| Formula | Case | Functional | Remark | Length of the new Si-F bond in the product [Å] | Length of the new O-H bond in the product [Å] |
|---|---|---|---|---|---|
| amorphous SiO2 with 4.1 F per nm² | etch step (*O)3SiF + HF(g) + NH3(g) → (*O)2SiF2 + *OH + NH3(g) (HF breaking the Si-O back bond, with NH3 as the proton's relay), at the Si that starts bonded to F at 1.56, O at 1.61, O at 1.62 and O at 1.64 Å, whose 1.64 Å bond breaks, 1.45 nm² cell | r2SCAN+rVV10 | one patch of a glass that a learned potential made; one site of one small amorphous model; the surface is metastable, as it has a lower form | 1.57 | 0.96 |